RhCp(CO)2 adsorbed on Rh(111) precovered with 1.9 (Cp) per nm², in-plane cell area 1.57 nm² by rev-vdW-DF2 (remark: this method missed its lab check on clean surfaces; it may split as it lands) -> ΔΔE_ads vs. clean surface (positive = weaker binding) 0.01 eV
(101) surface of α-cristobalite SiO₂ with a single-silanol density of 4.9 nm⁻², etch step (*O)SiF3 + CH3F(g) → *OCH3 + SiF4(g) (CH3F breaking the last Si-O back bond; once the site has reacted with 2 HF), simulation cell of 1.63 nm² by r2SCAN+rVV10 (remark: not checked against measurements) -> energy change on adsorption of the intact reactant (negative if bound) -0.41 eV, E_rxn (non-interacting products minus non-interacting reactants) -0.19 eV, adsorbed product complex energy with respect to the isolated reactants -0.30 eV, desorption energy of the gas-phase product 0.11 eV
amorphous Al2O3 with 7.2 OH per nm², reaction O-H* + Zr(NMe2)4 → O-Zr(NMe2)3* + HNMe2 (Zr(NMe2)4 = tetrakis(dimethylamido)zirconium), 1.11 nm² cell by r2SCAN+rVV10 (remark: crowded by its periodic images; one patch of a glass that a learned potential made; the slab has a lower form) -> d_TS(H–N) of the bond formed in the reaction 1.41 Å, d_TS(Zr–O) of the bond formed in the reaction 2.76 Å, d_TS(O–H) of the bond cleaved in the reaction 1.12 Å, d_TS(Zr–N) of the bond cleaved in the reaction 2.25 Å, lower bound on the imaginary frequency of the transition state 545 cm^-1, ΔE_ZPE of the transition state with respect to the isolated reactants 0.13 eV
clean RuAl(110) slab, Cl atom (bonded to Ru of the surface) of intact adsorbed SOCl2, coverage 1.00 × 10¹⁴ cm⁻² by PBEsol ΔSCF on r2SCAN+rVV10 geometries (remark: its lab check passed, but had no case like this; partly dissociated, with a bond stretched by over 18%; at best metastable, as a reacted form is lower) -> Cl 2p3/2 core-level binding energy (CLBE, Fermi-level reference, aligned to one measured peak) 197.95 eV
the gas-phase ion-pair formation e⁻ + LaBr2 → LaBr⁺ + Br⁻ + e⁻ by CCSD(T)//ωB97X-D3(BJ) (remark: not checked against measurements) -> reaction threshold energy from thermochemistry at 0 K 6.96 eV
Ir adatom on Mo(211) by r2SCAN+rVV10 (remark: the program warned about an electronic state; the slab's magnetism may be an artefact) -> exchange-reaction energy with a surface atom 0.518 eV
oxygen interstitial (O_i) in a-In-Ga-Zn-O with In:Ga:Zn = 1:3:6, at a site where it rests at charge 0 as a peroxide ion, with O bonded to Zn at 1.97 Å, In at 2.19 Å, and O bonded to Ga at 1.86 Å, Zn at 2.13 Å, Zn at 2.23 Å, Fermi level at the conduction band minimum, against ½O2 by DFT-r2SCAN (remark: a learned potential made the glass; not checked against measurements, and a related check on crystals missed; one site in one model) -> E_form, charge state 0 0.26 eV, E_form, charge state -2 -1.82 eV
the gas-phase dissociative ionization e⁻ + Y(NH2)2 → Y(NH2) + NH2⁺ + 2 e⁻ by ωB97M-V//ωB97X-D3(BJ) (remark: not checked against measurements) -> reaction threshold energy from thermochemistry at 0 K 14.69 eV
Co (cobalt metal) in Fm-3m, cubic, freestanding NW (wire axis ∥ [100], D = 0.48 nm), 6 atoms per unit cell by DFT-PBEsol (remark: not checked against measurements) -> excess energy with respect to bulk at 0 K 1.724 eV/atom, effective surface energy γ_eff at 0 K (excess energy per nominal area) 3.19 J m⁻²
the reaction Hf(N(CH3)2)(NH2)* → Hf(N(CH3)2)(NH)* + H* on Hf/N-terminated HfN(100) by rev-vdW-DF2 (remark: this method missed its lab check; the program warned about an electronic state; the barrier may be too low, as DFT didn't follow the whole path) -> activation energy from the adsorbed reactant 0.83 eV
amorphous HfF₄, ligand transfer F* + HCl → Cl* + HF, which hands Cl to a top Hf atom (originally bonded to 6 F), surface area of 1.39 nm² per cell by transition-state theory on ωB97M-V//r2SCAN+rVV10 (remark: r2SCAN+rVV10 missed its lab check on barriers; one site of one small amorphous model; the products lie above the transition state) -> lg(r/s⁻¹) per free surface site at 150 °C, starting from the gas at a pressure of 1 Torr 3.3, lg(r/s⁻¹) per free surface site at 250 °C, starting from the gas at a pressure of 1 Torr 3.1, lg(r/s⁻¹) per free surface site at 350 °C, starting from the gas at a pressure of 1 Torr 3.0, log10 of the rate constant (s⁻¹) from the adsorbed state at 150 °C 8.4, log10 of the rate constant (s⁻¹) from the adsorbed state at 250 °C 9.2, log10 of the rate constant (s⁻¹) from the adsorbed state at 350 °C 9.8
free pair of neutral oxygen and platinum atoms, most stable electronic state found, plus sign indicates excess positive charge on the Pt side by scalar-relativistic r2SCAN -> electric dipole moment μ(r = 0.2 Å) 0.49 D, electric dipole moment μ(r = 0.25 Å) 0.12 D, electric dipole moment μ(r = 0.3 Å) 0.75 D, electric dipole moment μ(r = 0.35 Å) 0.94 D, electric dipole moment μ(r = 0.4 Å) 0.53 D, electric dipole moment μ(r = 0.45 Å) -0.15 D
perovskite-type PbSnO₃, stress-free R3c reference state, axes a_pc ≤ b_pc ≤ c_pc, monodomain at 0 K, fixed-strain boundary conditions by DFT-PBEsol (remark: not checked against measurements; the cell is polar, so this may be a frozen ferroelectric's response) -> static dielectric constant along a 50.5, zero-frequency dielectric constant for E ∥ b 50.9, c-axis static κ 50.9
atom of oxygen adsorbed on the GaN(10-10) slab with a single NH₂ bound to each uppermost Ga and a single H bound to each uppermost N, coverage of 1.01 × 10¹⁴ cm⁻² by r2SCAN+rVV10 (remark: at best metastable, as a reacted form is lower in r2SCAN+rVV10) -> net atoms-in-molecules (Bader) charge on the adsorbate -0.76 e, shift in the local vacuum level above the surface upon adsorption 0.26 eV, absolute Hirshfeld spin moment of the adsorbate 0.00 μB
amorphous InGaZnO_x (In/Ga/Zn molar ratio 3/1/2), In atom (with a share of the trapped electrons; neighbours O at 2.11, 2.17 and 2.30 Å; nearest metal In at 2.82 Å; 3.38 Å from the defect) at interstitial H (charge -1; as a hydroxyl; nearest metals Zn at 2.2 Å, In at 2.5 Å, In at 2.7 Å, Ga at 3.3 Å and Ga at 3.3 Å) by HSE06 on r2SCAN geometries (remark: such values missed their lab check, which had only other elements; a learned potential made the glass; the structure isn't a minimum in HSE06; it may ionize in a larger cell; metals trap two of the electrons, and in HSE06 such forms are almost never as stable as charge +1; includes a lasting rearrangement of the glass) -> ¹¹⁵In nuclear quadrupole coupling constant (C_Q) 341 MHz, asymmetry η_Q of the quadrupole coupling tensor 0.85
first transition state in the aqueous cleavage of the Si-N bond of SiF-NH at a corner of the cage Si4(NH)6, whose other corners bear H (a cluster model of silicon nitride) by H3PO4, 3 further explicit waters, etchant at 1 mol/L, associative path; at this point: Si-O forms by B3LYP-D4/C-PCM -> Si–N(leaving group) distance 1.700 Å, modulus of the imaginary frequency ω_i 58 cm^-1, silicon–oxygen separation along the forming bond 2.609 Å, bond angle between the attacking and departing groups 83 °